* Ti3Zn2O (P4132), Cu substituting for Zn, 1 in 8: HSE06 substitution energy E_sub 0.4 eV
* Ga9Sr5 (No. 166), Y_Sr defect (16-fold site), site fraction 1/10: PBEsol substitution energy E_sub -0.3 eV
* Ca3SrBa4 (No. 123), Na_Sr defect, site fraction 1/4: r2SCAN+SOC substitution energy E_sub 0.0 eV
* Mn3LiS4F2 (No. 164), Cl_S defect (3-fold site), site fraction 1/12: r2SCAN+rVV10 (remark: doubtful: it includes the strain energy of another functional's geometry) substitution energy E_sub -0.6 eV
* Ni2ZrHfGe4 (No. 99), Pt_Ni defect, site fraction 1/8: GAM substitution energy E_sub 0.0 eV
* Ag3PSe4 (No. 31), Al_Ag defect (site 2 of 2), site fraction 1/12: r2SCAN substitution energy E_sub -0.5 eV
* SnGe12Si3 (No. 156), As_Si defect (site 2 of 3), site fraction 1/9: r2SCAN+rVV10 (remark: doubtful: it includes the strain energy of another functional's geometry) substitution energy E_sub 0.5 eV
* Mo3TiSTe7 (No. 6), Br_Te defect (site 1 of 7), site fraction 1/14: HSE06 (remark: doubtful: it includes the strain energy of another functional's geometry) substitution energy E_sub 0.4 eV
* Ga3ZnY4 (No. 25), Li_Ga defect (site 3 of 3), site fraction 1/12: PBEsol substitution energy E_sub 1.9 eV
* ZnCaBaSe3 (No. 63), La_Ca defect, site fraction 1/6: r2SCAN+D3(BJ)-ATM substitution energy E_sub 0.6 eV
* pyrite-type SnO2, W_Sn defect, site fraction 1/8: r2SCAN substitution energy E_sub 0.4 eV
* stannite-type HgCu2GeTe4, Zn_Hg defect, site fraction 1/4: PET-OMat-S+D3(BJ) (machine-learned potential) substitution energy E_sub -0.5 eV
* In2Ga4P3As3 (P1), Mg substituting for In (next to 2 As and 2 P), 1 in 4: AM05 (remark: doubtful: it includes the strain energy of another functional's geometry) substitution energy E_sub 0.0 eV
* Ga6Ge5 (No. 167), Pb_Ga defect, site fraction 1/36: MACE-MPA-0 (machine-learned potential) substitution energy E_sub 0.5 eV
* AlCu6Ni (No. 123), Pt_Cu defect (next to 2 Al, 8 Cu and 2 Ni), site fraction 1/24: MACE-MPA-0 (machine-learned potential) substitution energy E_sub -0.9 eV
* Ta2TiMgO8 (No. 5), Nb_Ti defect, site fraction 1/4: PET-OMat-S+D3(BJ) (machine-learned potential) substitution energy E_sub 1.8 eV